Calculated properties

Q: What does r2SCAN give for Sr4CuCoN4 (space group C2/m) (under biaxial strain of +0.5% in the (001) plane)?
A: The energy relative to the unstrained structure is 0.338 meV per atom and the average in-plane normal stress (+ tensile, − compressive) is 0.710 GPa.

Q: What does PET-OMAD-S (machine-learned potential) give for a free-standing 2D crystal of molybdenum ditelluride (MoTe2) (-0.75% in-plane uniaxial strain perpendicular to the shortest lattice vector)?
A: The energy relative to the unstrained structure is 0.566 meV per atom and the uniaxial stress (tension positive) is -0.676 N/m.

Q: What does PBEsol give for Ti2AgCu (space group P4mm) (+0.75% biaxial strain in the (001) plane) (remark: doubtful: it includes the strain energy of another functional's geometry)?
A: The energy relative to the unstrained structure is 3.489 meV per atom.

Q: What does SevenNet-0 (machine-learned potential) give for RbKRe4As4 (space group C2/m) (under biaxial strain of +1.5% in the (010) plane) (remark: doubtful: it relaxed to a cell whose proportions differ from the given one's by over 8%)?
A: The energy relative to the unstrained structure is 1.283 meV per atom and the average in-plane normal stress (+ tensile, − compressive) is 0.556 GPa.

Q: What does PBEsol give for Ge3Si (space group P3m1) ([0001], [11-20] shear strain component = +4.5%)?
A: The energy relative to the unstrained structure is 5.520 meV per atom and the shear stress is 1.803 GPa.

Q: What does PBEsol give for Al2AsSb (space group P3m1) ((0001) in-plane biaxial strain of +2%, no out-of-plane cell relaxation)?
A: The energy relative to the unstrained structure is 9.034 meV per atom and the average in-plane normal stress (+ tensile, − compressive) is 2.710 GPa.

Task: estimate the MACE-MPA-0 (machine-learned potential) result for L12 MnNi3 (space group Pm-3m) (-2% uniaxial strain along [111]).
Answer: energy relative to the unstrained structure 4.541 meV per atom and applied uniaxial stress (σ > 0 for tension) -6.396 GPa

Q: What does PBE+D3(BJ) give for HfTiI8 (space group P2) (-1% axial strain in the [010] direction)?
A: The energy relative to the unstrained structure is 0.274 meV per atom and the applied uniaxial stress (σ > 0 for tension) is -0.194 GPa.

Q: What does rigid-ion Morse (force field) give for zirconium titanate (ZrTiO4) (space group Cm) (under biaxial strain of +3% in the (001) plane) (remark: doubtful)?
A: The energy relative to the unstrained structure is 23.39 meV per atom and the average in-plane normal stress (+ tensile, − compressive) is 8.428 GPa.

Task: estimate the PBE result for W2MoGeSi5 (space group Cm) (-1% axial strain in the [010] direction).
Answer: energy relative to the unstrained structure 1.906 meV per atom and applied uniaxial stress (σ > 0 for tension) -4.255 GPa

Task: estimate the PET-OMat-S (machine-learned potential) result for Sc4YN5 (space group I4/mmm) (-0.5% uniaxial strain along [001]).
Answer: energy relative to the unstrained structure 0.330 meV per atom and applied uniaxial stress (σ > 0 for tension) -1.700 GPa

Task: estimate the PET-OMAD-S (machine-learned potential) result for Cd2Zn2PbGeO8 (space group Pmm2) (+4.5% shear strain between [100] and [010]).
Answer: energy relative to the unstrained structure 2.981 meV per atom and shear stress 1.668 GPa